{"compound": "InGaZnO4 in the amorphous phase", "system": "O atom (bonded to 2 In and 1 Ga; 2.45 Å from the defect) at interstitial H (charge -1; as a hydroxyl; nearest metals Ga at 2.4 Å, In at 2.5 Å, In at 2.7 Å, In at 2.9 Å and In at 3.1 Å)", "method": "HSE06 on r2SCAN geometries", "remark": "such values missed their lab check; a learned potential made the glass; metals trap two of the electrons, and in HSE06 such forms are almost never as stable as charge +1; includes a lasting rearrangement of the glass", "electric quadrupole coupling constant C_Q of the O-17 nucleus [MHz]": 6.05}